isolated slab with 8 metal-atom layers built from bulk ferroelectric Pca21 ZrO2 in the (011) orientation, 1 N on O sites at the positive face and as many added H⁺ at the negative face per 38 Å² cell, polar c axis by LDA on r²SCAN+rVV10 geometries (remark: not checked against measurements; rough, as the bare film leaves this phase) => formation energy per surface charge pair from the bare film and NH3, with H2O as byproduct (negative values are favorable) 2.092 eV
O-deficient site (V_O) with added N close to the a-HfO2/a-InGaZn4O7 interface, 2.7 Å deep in a-InGaZn4O7, measured from interface 1 by HSE06 (remark: one site in one model; the glass itself may hold the carrier; includes a wider rearrangement of the stack; this method missed its lab check) => defect level (+2/0) above EV of a-InGaZn4O7 1.83 eV